Computed values

N12 run on tetragonal MoTaV4Zr2Ge4 (I4mm, #107) finished: mean density of states in a window of roughly ±0.4 eV centred on EF = 0.568 states/eV per atom
vdW-DF3-opt1 run on HfTa6P4 (P-6m2) finished: mean density of states in a window of roughly ±0.4 eV centred on EF = 0.663 states/eV per atom